Computed values

substitutional gold on an tungsten site in a-W2C, mean over sites by PBEsol on r2SCAN geometries (remark: not checked against measurements; a learned potential made the glass) → substitutional defect formation energy (bulk Au and bulk W reservoirs) 1.61 eV
first transition state in the aqueous cleavage of the Ga-N bond of [Ga(OH)3-NH2]⁻ (a cluster model of GaN in an alkali) by HF, 3 further explicit waters, etchant at 1 mol/L, a path on which the metal first binds the new group; at this point: Ga-F forms by B3LYP-D4/C-PCM → Ga–N distance to the leaving group 2.039 Å, imaginary-mode frequency νi (magnitude) 94 cm⁻¹, length of the partially formed Ga-F bond 2.698 Å, ∠(forming bond, bond to LG) 170 degrees
gallium zinc oxide (amorphous, 1 Ga per 2 Zn), O vacancy (charge +1; the missing O was bonded to 1 Ga and 2 Zn; nearest metals Zn at 1.4 Å, Ga at 1.8 Å, Zn at 3.0 Å, Zn at 3.3 Å and Ga at 3.4 Å) by DFT (r2SCAN) (remark: not checked against measurements; a learned potential made the glass; this form is never the stable one in HSE06) → rms width of the whole ESR spectrum from In, Ga and H hyperfine coupling 75.4 mT, rms EPR linewidth ΔB_rms (whole pattern, In, Ga and H hyperfine structure, top-contributing nucleus left out) 1.1 mT, normalized participation ratio of the spin density (~160-atom cell) 0.041
amorphous InGaZnO4 with a low mass density of 5.53 g cm⁻³, O atom (bonded to 3 In at 2.01 to 2.59 Å), defect-free, quenched sample 4 by HSE06 on r2SCAN geometries (remark: such values missed their lab check; a learned potential made the glass) → nuclear quadrupole coupling constant C_Q of ¹⁷O 5.13 MHz
NF3 adsorbed on a bare Si0.5Ge0.5(100) slab, p(2×2), dimers buckled, coverage 0.82 per nm², intact by r2SCAN+rVV10 (remark: one random arrangement of the alloy; at best metastable, as a reacted form is lower in r2SCAN+rVV10) → energy cost of deforming the surface to its adsorbed geometry 0.04 eV, ΔE_def of the adsorbate 0.02 eV, interaction energy between the deformed adsorbate and the deformed surface -0.35 eV, E_ads,nl (nonlocal dispersion part of the adsorption energy) -0.18 eV, ΔE_ZPE on adsorption 0.03 eV, maximum harmonic frequency of the adsorbate 978 cm⁻¹
layered hexagonal (held flat) Al0.67Sc0.33N with Be on 8.33% of the cation sites and O on 8.33% of the anion sites, stress-free, one quasi-random Al28Sc16Be4N44O4 cell by HSE06 on r2SCAN+rVV10 geometries (remark: this method missed its lab check) → theoretical electronic band gap (counting any defect levels) 2.80 eV
bare RuAl(110) surface, surface Ru atom (bonded to 6 Al and 4 Ru, and to C and Al of the adsorbate; 0.2 Å above the adsorbate-free surface's top heavy atom) beside intact adsorbed AlMe2Cl, coverage 1.00 per nm² by r2SCAN+rVV10 (remark: at best metastable, as a reacted form is lower) → Ru-Al bond length (min) 2.57 Å, d_max(Ru–Al) 2.72 Å, lower end of the Ru–Ru bond-length range 2.93 Å, Ru-Ru bond length (max) 3.12 Å, r(Ru_surf–C_ads) 2.35 Å, r(Ru_surf–Al_ads) 2.51 Å
clean (0001) surface of ruthenium, reaction Hf(MeCp)2Me(OMe) → Hf(MeCp)2(OMe)* + Me* (Hf(MeCp)2Me(OMe) = methoxo(methyl)bis(methylcyclopentadienyl)hafnium) at a full inhibitor layer of butylphosphonic acid (bound by BuPO3H2 → PC4H10O3* + ½ H2; 5.7 per nm²), 1.57 nm² cell, gas at 10 Pa by transition-state theory on r2SCAN+rVV10 (remark: not checked against measurements; a surface atom is drawn up, over an unknown barrier; from a constrained structure, not a true saddle; the reference layer relaxed to a lower form; the top may be a constrained point on the way into the layer; with estimated vibrations) → base-10 logarithm of the Arrhenius A factor for reaction from the adsorbed precursor state in s⁻¹ at 250 °C 10.5, log10[k(250 °C)/s⁻¹] for the adsorbed precursor state reacting -59.3